Computed values

## reaction Cu(cyclo[CH2CH2CHCHCH2CHCHCH])* → Cu* + cyclo[CH2CH2CHCHCH2CHCHCH]* on Al-terminated θ-CuAl2(001)
rev-vdW-DF2 results
remark: the saddle has no imaginary mode on a rigid slab; the surface itself rearranges
transition-state Cu–C bond length for the bond being broken: 2.56 angstrom
Q_ads^TS (Bader, net): -2.69 e
zero-point energy contribution to the forward activation barrier: -0.01 eV